Calculated properties

Within LAK, MgZnNa2F6 (Fm-3m) (remark: doubtful: it includes the strain energy of another functional's geometry) is found to have a formation energy from the elements of -3.2 eV atom⁻¹.
Within r2SCAN, rhombohedral ordered In0.5Al0.5Sb0.125As0.875 (R3m) is found to have a crystallographic density D_x of 4.780 g/cm3, an average nearest-neighbor distance of 2.535 Å, a lattice constant a of 4.200 Å, a unit-cell parameter c of 82.79 Å and a mean bond length between the Sb site and its 4 nearest neighbours of 2.701 Å.
monoclinic KTlPbI4 (Cm) was studied in N12, where its average volume per atom equals 45 Å^3/atom.
orthorhombic BaCaCdAs2 (Cmc2_1) (lattice fixed to that of BaCaCdSb2) was studied in M11, where its computed electronic band gap equals 4.9 eV.
Within HSEsol, tetragonal Hf2Pd3Ag (P4mm) is found to have an electronic DOS in a window of about ±0.4 eV centered on the Fermi energy of 0.305 states/eV per atom.
monoclinic CaMgAsO4F (C2/c) (P = 4 GPa) was studied in r2SCAN, where its ε_s equals 10.
Within LDA, trigonal ordered Zr0.5Ti1.5CS (P3m1) is found to have a computed electronic band gap of 0.0 eV.
WMoRh2 (I4/mmm) was studied in PET-OMAD-S (machine-learned potential), where its elastic stiffness coefficient c44 equals 171.4 GPa, its VRH Poisson's ratio equals 0.273, its longitudinal wave speed c_L in a polycrystal equals 5.686 km s⁻¹, its polycrystalline shear wave velocity equals 3.177 km s⁻¹ and its θ_D from elastic constants equals 433.5 K.